With r2SCAN meta-GGA, we obtain for W6CoP2 [P-4m2, no. 115] a formation energy per atom of -0.18 eV/atom.

With DD-r2SCANH, we obtain for MgBeO2 [Pna21, no. 33] a bandgap difference (lowest direct − fundamental, DD-r2SCANH) of 0.00 eV.